monoclinic ordered Rb$_{0.5}$Cs$_{0.5}$ZnAs$_{0.75}$P$_{0.25}$ (space group No. 8) by PET-MAD-S 1.6 (machine-learned potential) => transverse speed of sound in a polycrystal 2.312 km/s, elastic Debye temperature 248.1 K
rhombohedral ordered Hg$_{0.4}$Cd$_{0.6}$S$_{0.6}$Te$_{0.4}$ (space group No. 160) by DFT-HSE06 => volume 29.3 Å³ per atom